Calculated properties

| Compound | Space group | Functional | Calculated energy gap [eV] |
|---|---|---|---|
| YRu₂AsSi | I4mm | MN15-L | 0.00 |